First-principles data

compound, symmetry, method, result
monoclinic Ti3Fe8O18, Cm, r²SCAN+U, shear modulus 43 GPa; Young's modulus 113 GPa
(1 0 1) alpha-PtNa2O3 surface, -, r2SCAN, surface energy 1.1 J/m²